DFT results

With r2SCAN meta-GGA, we obtain for monoclinic Pb2YbSbO6 (C2/m) a n(O 2p) per atom summed over filled states of 5.0 and a VBM-referenced center of mass of the occupied O 2p partial DOS of -2.37 eV.
Calculations on monoclinic CsFeAsF6 (C2) with r2SCAN+U yield a n(As 4p) per atom summed over filled states of 1.3, a VBM-referenced center of mass of the occupied As 4p partial DOS of -6.35 eV, a n(F 2p) per atom summed over filled states of 5.6 and a VBM-referenced center of mass of the occupied F 2p partial DOS of -4.92 eV.